Simulation summary

| Crystal | Space group | Theory | Result |
|---|---|---|---|
| potassium mercury sulfide (K<sub>2</sub>HgS<sub>2</sub>) | Pbcm, No. 57 | r2SCAN+rVV10 | elastic stiffness C11 41.3 GPa; elastic stiffness C12 20.0 GPa; elastic stiffness C13 11.1 GPa; elastic stiffness C22 49.3 GPa; elastic stiffness C23 11.4 GPa; elastic stiffness C33 22.0 GPa |
| thallium copper chromium fluoride (Tl<sub>3</sub>Cu<sub>2</sub>CrF<sub>9</sub>) | C2/m, No. 12 | r2SCAN+U | theoretical insulating-spin bandgap 2.21 eV |
| Sc<sub>2</sub>TaRh<sub>9</sub> intermetallic | P4/mmm, No. 123 | r²SCAN | electronic DOS at the Fermi energy 0.84 per eV per atom |
| scandium magnesium tin carbide (Sc<sub>4</sub>MgSnC<sub>2</sub>) | P-6m2, No. 187 | r²SCAN | EFG tensor eigenvalue V<sub>zz</sub> for C 0.55 ×10²¹ V/m²; EFG asymmetry (C) 0.00 |
| bismuth chromium oxide (Bi<sub>6</sub>CrO<sub>12</sub>) | R-3, No. 148 | r²SCAN | magnitude of e²qQ/h at the Cr site 1.68 MHz; Cr NQR frequency ν<sub>NQR</sub> (highest line) 0.840 MHz |
| C<sub>15</sub>H<sub>9</sub>BrN<sub>2</sub>O | P-1, No. 2 | r2SCAN+rVV10 shifted to the HSE06 gap | refractive index in the long-wavelength limit 1.94; electronic dielectric constant 3.75; refractive index at 589 nm 2.08; birefringence in the long-wavelength limit 0.768; birefringence value (Δn) at λ = 589 nm 1.019; energy at which direct absorption first reaches 1 per micrometre 2.98 eV |
| tavorite LiV(PO<sub>4</sub>)F | - | r2SCAN+U | EFG tensor eigenvalue V<sub>zz</sub> for Li 0.119 ×10²¹ V/m²; EFG asymmetry (Li) 0.30; magnitude of e²qQ/h at the Li site 0.115 MHz; Li NQR frequency ν<sub>NQR</sub> (highest line) 0.058 MHz; EFG tensor eigenvalue V<sub>zz</sub> for P -1.38 ×10²¹ V/m²; EFG asymmetry (P) 0.23 |
| manganese tantalum selenide (Mn<sub>3</sub>Ta<sub>2</sub>Se<sub>8</sub>) | Pbam, No. 55 | r²SCAN | magnetization M 0.7 μB per atom |